Calculated properties

DFT (PBEsol) run on FeNi(112̄0) slab [#166], 4.9 Å film finished: mean NN distance = 2.394 angstrom, slab thickness between the outermost nuclei = 3.640 angstrom, shortest interatomic distance = 2.368 angstrom
DFT (PBEsol) run on N₂OSiTi [#9] finished: mean Si–neighbor distance (4 nearest neighbors) = 1.710 angstrom
PET-OMat-S (machine-learned potential) run on CoMn₂Ni [#123] finished: lowest zone-centre optic mode frequency (negative when imaginary) = 182.9 1/cm
DFT (PBE) run on MnSb₂Ti [#164] finished: volume = 21.2 Å³ per atom
AM05 run on AlCuNi [#8] (remark: doubtful: it includes the strain energy of another functional's geometry) finished: E_f = -0.26 eV/atom
DFT (PBE) run on GeMnSn(100) slab [#129], 4.3 Å film (remark: not the ground state) finished: electronic DOS in a window of about ±0.2 eV centered on the Fermi energy = 0.623 states/eV per atom, DOS spin polarization near EF = -13.59 %, maximum local spin moment = 3.381 μ_B
DFT (PBE) run on C [Fd-3m], (111) surface, 4.1 Å film, hydrogen-capped finished: VBM depth below vacuum = 4.09 eV
RPBE run on D019 MoCo3 [P63/mmc], (10-10) surface, 4.4 Å film finished: electronic DOS in a window of about ±0.2 eV centered on the Fermi energy = 1.187 states/eV per atom, DOS spin polarization near EF = -44.72 %, maximum local spin moment = 1.588 μ_B
PBE+D3(BJ) run on MoNbS₈W₂ [#187], As_S (site 1 of 4), 1 in 24 (remark: doubtful) finished: electronic DOS in a window of about ±0.4 eV centered on the Fermi energy = 0.279 states/eV per atom
DFT (PBE) run on PbSnTe₃(112̄0) slab [#160], 4.3 Å film (remark: doubtful: the gap is so narrow that the bands may be crossed or inverted) finished: computed minimum direct band gap = 0.278 eV
PBE+D3(BJ) run on S₂SnTe₂Zr [#156], neutral Vac_Zr, 24-atom cell (remark: doubtful: the cell, or its vacuum, may be too small for this result) finished: average outward displacement of the defect's nearest neighbors = -0.172 angstrom, maximum host-atom displacement = 0.452 angstrom
DFT (PBE) run on HfZrO4 [Cmmm], (100) surface, 3.5 Å film finished: computed VBM–CBM gap = 0.00 eV